We ran r2SCAN meta-GGA on neutral Se on the Au site (Se$_{Au}$) in orthorhombic KNaAu$_{2}$Se$_{2}$ [Amm2, orthorhombic] (24-atom cell, from the pure elements) and found that its defect formation energy is 0.96 eV. When monoclinic SrCuMnTe$_{3}$ [P2$_{1}$/m, monoclinic] is calculated with r²SCAN+rVV10, the DOS within ~0.4 eV of E$_{F}$ is 0.477 states/eV per atom, the spin polarisation of the electronic states near the Fermi level is 66.93 % and the largest atomic spin magnetic moment is 4.327 μB.